According to r2SCAN, Cl substituting for Ru at the Σ3 (112)[1-10] symmetric tilt grain boundary in RuAl with the CsCl structure (most stable site, one solute atom per 0.87 nm²) (remark: the host has moments that may be an artifact) has a shortest Cl-Ru distance from the solute of 2.41 Å, a shortest Cl-Al distance from the solute of 2.43 Å, a Bader charge of the Cl solute of -0.86 e and a Voronoi volume of the Cl solute of 14.9 Å³.